Computed values

[transition-state theory on ωB97M-V//r²SCAN+rVV10] SiO₂(101) surface (α-cristobalite) bearing 4.9 OH/nm² as single silanols, reaction O-SiCl3* + H2O → O-SiCl2(OH)* + HCl (co-reactant's ligand exchange; following O-H* + SiCl4 → O-SiCl3* + HCl; the grafted Si is bonded to one O of the surface), 1.63 nm² surface cell (remark: r2SCAN+rVV10 missed its lab check on barriers; a higher saddle may lie on the way): base-10 logarithm of the per-site rate (s⁻¹, per free site) of barrier crossing from the gas at 1 Torr and 100 °C = -1.0, base-10 logarithm of the per-site rate (s⁻¹, per free site) of barrier crossing from the gas at 1 Torr and 200 °C = -0.8, base-10 logarithm of the per-site rate (s⁻¹, per free site) of barrier crossing from the gas at 1 Torr and 300 °C = -0.6, base-10 logarithm of the per-site rate (s⁻¹, per free site) of barrier crossing from the gas at 1 Torr and 400 °C = -0.5, log10[k(100 °C)/s⁻¹], starting from the adsorbed state = 1.6, log10[k(200 °C)/s⁻¹], starting from the adsorbed state = 3.5
[transition-state theory on HSE06-D3(BJ)//r²SCAN+rVV10] Si(100)-(2×1), with one H on each dimer atom, reaction Si-H* + SiHCl3 → Si-SiHCl2* + HCl (ligand exchange on a hydrogen-ended surface), 1.18 nm² cell (remark: not checked against measurements): base-10 logarithm of the per-site rate (s⁻¹, per free site) of barrier crossing from the gas at 1 Torr and 100 °C = -18.1, base-10 logarithm of the per-site rate (s⁻¹, per free site) of barrier crossing from the gas at 1 Torr and 200 °C = -13.9, base-10 logarithm of the per-site rate (s⁻¹, per free site) of barrier crossing from the gas at 1 Torr and 300 °C = -11.1, base-10 logarithm of the per-site rate (s⁻¹, per free site) of barrier crossing from the gas at 1 Torr and 400 °C = -9.2, log10[k(100 °C)/s⁻¹], starting from the adsorbed state = -12.0, log10[k(200 °C)/s⁻¹], starting from the adsorbed state = -6.8
[transition-state theory on rev-vdW-DF2//r²SCAN+rVV10] H-passivated GaN(0001), except at the reaction site, reaction H2(g) + CH3* → H* + CH4(g) (exchange with a surface group; the molecule's H atom bonds to the surface group's C atom, and the rest of the molecule stays on the surface) at a surface Ga atom, H adatoms at 0.75 per surface atom, one of them on an adjacent Ga, 1.05 nm² cell (remark: not checked against measurements): base-10 logarithm of the per-site rate (s⁻¹, per free site) of barrier crossing from the gas at 1 Torr and 700 °C = -1.0, base-10 logarithm of the per-site rate (s⁻¹, per free site) of barrier crossing from the gas at 1 Torr and 900 °C = -0.3, base-10 logarithm of the per-site rate (s⁻¹, per free site) of barrier crossing from the gas at 1 Torr and 1100 °C = 0.2
[transition-state theory on RPBE//r²SCAN+rVV10] Ge(100)(2×1) with two H atoms per dimer (one on each Ge), etch step (*Ge)2(*GeH)GeF + HCl(g) → (*Ge)2GeClF + *GeH2 (HCl breaking the Ge-Ge dimer bond), 1.28 nm² surface cell (remark: r2SCAN+rVV10 missed its lab check on barriers): log10 reaction rate (s⁻¹ per free site, from gas, 1 Torr, 25 °C) = -19.0, log10 reaction rate (s⁻¹ per free site, from gas, 1 Torr, 250 °C) = -9.3, log10 reaction rate (s⁻¹ per free site, from gas, 1 Torr, 600 °C) = -4.1
[transition-state theory on r²SCAN+rVV10] AlN(0001) with adsorbed H, reaction Ga(CH3)3(g) + H* → Ga(CH3)2* + CH4(g) (exchange with a surface group; the molecule's C atom bonds to the surface group's H atom, and the rest of the molecule stays on the surface) at a surface Al atom, θ_H = 0.75 ML, cell area 1.00 nm² (remark: not checked against measurements; other bonds change too): base-10 logarithm of the per-site rate (s⁻¹, per free site) of barrier crossing from the gas at 1 Torr and 1100 °C = -3.2, base-10 logarithm of the per-site rate (s⁻¹, per free site) of barrier crossing from the gas at 1 Torr and 1350 °C = -2.6, base-10 logarithm of the per-site rate (s⁻¹, per free site) of barrier crossing from the gas at 1 Torr and 1600 °C = -2.1
[transition-state theory on r²SCAN+rVV10] (2×1)-reconstructed Si₀.₅Ge₀.₅(100) surface with each dimer atom capped by a single hydrogen atom, reaction Si-H* + SiH2Cl2 → Si-SiH2Cl* + HCl (ligand exchange on a hydrogen-ended surface), 1.22 nm² surface cell (remark: not checked against measurements; one random arrangement of the alloy): base-10 logarithm of the per-site rate (s⁻¹, per free site) of barrier crossing from the gas at 1 Torr and 100 °C = -19.3, base-10 logarithm of the per-site rate (s⁻¹, per free site) of barrier crossing from the gas at 1 Torr and 200 °C = -14.8, base-10 logarithm of the per-site rate (s⁻¹, per free site) of barrier crossing from the gas at 1 Torr and 300 °C = -11.8, base-10 logarithm of the per-site rate (s⁻¹, per free site) of barrier crossing from the gas at 1 Torr and 400 °C = -9.7, log10[k(100 °C)/s⁻¹], starting from the adsorbed state = -11.3, log10[k(200 °C)/s⁻¹], starting from the adsorbed state = -6.2
[transition-state theory on HSE06-D3(BJ)//r²SCAN+rVV10 with a CCSD(T) cluster correction] β-Si3N4(0001) with 6.0 NH2 and 6.0 NH per nm², reaction N-SiH2I* + H → N-SiH2* + HI (ligand's removal by a hydrogen atom; following N-H* + SiH2I2 → N-SiH2I* + HI; the grafted Si is bonded to one NH of the surface), 1.50 nm² cell (remark: not checked against measurements; the products lie above the transition state; the saddle may be that of another motion): log10 reaction rate (s⁻¹ per free site, from the gas, 1 Torr, 100 °C) = 3.9, log10 reaction rate (s⁻¹ per free site, from the gas, 1 Torr, 200 °C) = 4.4, log10 reaction rate (s⁻¹ per free site, from the gas, 1 Torr, 300 °C) = 4.7, log10 reaction rate (s⁻¹ per free site, from the gas, 1 Torr, 400 °C) = 5.0
[transition-state theory on rev-vdW-DF2//r²SCAN+rVV10] H-terminated 4H-SiC(0001) with bilayer steps, reaction SiH2(g) + H* → SiH3* (insertion in a surface bond) at a surface C atom at a step's edge, 2.62 nm² surface cell (remark: not checked against measurements; a barrierless path may exist; a structure isn't fully relaxed): base-10 logarithm of the per-site rate (s⁻¹, per free site) of barrier crossing from the gas at 1 Torr and 1100 °C = 1.2, base-10 logarithm of the per-site rate (s⁻¹, per free site) of barrier crossing from the gas at 1 Torr and 1350 °C = 1.5, base-10 logarithm of the per-site rate (s⁻¹, per free site) of barrier crossing from the gas at 1 Torr and 1600 °C = 1.8
[transition-state theory on HSE06-D3(BJ)//r²SCAN+rVV10] surface-fluorinated monoclinic HfO₂(1̄11) (F coverage: 18.3 atoms/nm²), ligand transfer F* + Al(CH3)3 → CH3* + AlF(CH3)2, which hands CH3 to a top Hf atom (originally bonded to 5 F and 3 O), 1.31 nm² surface cell (remark: r2SCAN+rVV10 missed its lab check on barriers; a higher saddle may lie on the way; the products lie above the transition state; the starting site has a lower form; the surface is metastable, as it has a lower form): log10 of the rate per empty site in s⁻¹ for gas-phase reactant at 1 Torr crossing the barrier at 150 °C = 4.1, log10 of the rate per empty site in s⁻¹ for gas-phase reactant at 1 Torr crossing the barrier at 250 °C = 3.2, log10 of the rate per empty site in s⁻¹ for gas-phase reactant at 1 Torr crossing the barrier at 350 °C = 2.6, log10 of the kinetic constant in s⁻¹ for the adsorbed molecule passing over the barrier at 150 °C = 7.0, log10 of the kinetic constant in s⁻¹ for the adsorbed molecule passing over the barrier at 250 °C = 7.9, log10 of the kinetic constant in s⁻¹ for the adsorbed molecule passing over the barrier at 350 °C = 8.5
[transition-state theory on RPBE//r²SCAN+rVV10] clean Cu(111) slab, etch step CHF3(g) → CHF2 (on 1 Cu) + F (on 3 Cu) (CHF3 breaking its C-F bond), 0.88 nm² surface cell (remark: not checked against measurements): log10 of the rate per empty site in s⁻¹ for gas-phase reactant at 1 Torr crossing the barrier at 25 °C = -31.4, log10 of the rate per empty site in s⁻¹ for gas-phase reactant at 1 Torr crossing the barrier at 250 °C = -16.3, log10 of the rate per empty site in s⁻¹ for gas-phase reactant at 1 Torr crossing the barrier at 600 °C = -7.9
[transition-state theory on r²SCAN+rVV10] clean GaAs(001)-β2(2×4), reaction PH3(g) → PH2* + H* (dissociative adsorption) at the two atoms of one dimer (bare As and bare As), the dimer is a top one, 2.55 nm² cell (remark: this method missed its lab check on barriers): base-10 logarithm of the per-site rate (s⁻¹, per free site) of barrier crossing from the gas at 1 Torr and 400 °C = -4.1, base-10 logarithm of the per-site rate (s⁻¹, per free site) of barrier crossing from the gas at 1 Torr and 550 °C = -2.8, base-10 logarithm of the per-site rate (s⁻¹, per free site) of barrier crossing from the gas at 1 Torr and 700 °C = -2.0, log10[k(400 °C)/s⁻¹], starting from the adsorbed state = 0.7, log10[k(550 °C)/s⁻¹], starting from the adsorbed state = 2.8, log10[k(700 °C)/s⁻¹], starting from the adsorbed state = 4.3
[transition-state theory on rev-vdW-DF2//r²SCAN+rVV10] non-crystalline HfOF₂, ligand transfer F* + AlCl(CH3)2 → CH3* + AlFCl(CH3), which hands CH3 to a top Hf atom (originally bonded to 6 F), 1.39 nm² surface cell (remark: r2SCAN+rVV10 missed its lab check on barriers; a higher saddle may lie on the way; a lower path may exist; one site of one small amorphous model; the barrier may be largely the molecule's release from another site; the products lie above the transition state): log10 of the rate per empty site in s⁻¹ for gas-phase reactant at 1 Torr crossing the barrier at 350 °C = 1.3, log10 of the kinetic constant in s⁻¹ for the adsorbed molecule passing over the barrier at 150 °C = -3.0, log10 of the kinetic constant in s⁻¹ for the adsorbed molecule passing over the barrier at 250 °C = -0.2, log10 of the kinetic constant in s⁻¹ for the adsorbed molecule passing over the barrier at 350 °C = 1.7